Formula	Space group	System	Functional	Result
ZrRuSi	Pnma	+2.4% uniaxial strain along [001], other dimensions held	r2SCAN+SOC	density of states within about 0.4 eV of the Fermi energy 0.444 states/eV per atom
Y₄CoRh₅Sn₄	No. 6	-	PBEsol	Y-site bond distance averaged over the first neighbor shell 3.036 Å